With HSE06 hybrid DFT, we obtain for AlGaO3 (space group R32, #155) a high-frequency relative permittivity of 3.43, a RI of 1.85, a linear birefringence of 0.020, a reflectance in the transparent region below the gap of 0.089 and an electronic polarizability volume of 4.84 Å³ per formula unit. With r2SCAN and r2SCAN+rVV10, we obtain for SrAg2SnSe2S2 (space group C2) a high-frequency relative permittivity of 6.98, a phonon contribution to the static permittivity of 7.62, a RI of 2.64, a linear birefringence of 0.350, a reflectance in the transparent region below the gap of 0.203 and an electronic polarizability volume of 31.7 Å³ per formula unit. Calculations on Cs4F12Mn2Pd (space group I41/amd, #141) with r2SCAN+U and HSE06 yield a high-frequency relative permittivity of 2.40, a phonon contribution to the static permittivity of 4.03, a RI of 1.55, a linear birefringence of 0.027, a reflectance in the transparent region below the gap of 0.046 and an electronic polarizability volume of 26.7 Å³ per formula unit. Calculations on SeS (space group C2) with r2SCAN and r2SCAN+rVV10 yield a high-frequency relative permittivity of 6.38, a phonon contribution to the static permittivity of 0.15, a RI of 2.53, a linear birefringence of 0.715, a reflectance in the transparent region below the gap of 0.187 and an electronic polarizability volume of 8.33 Å³ per formula unit.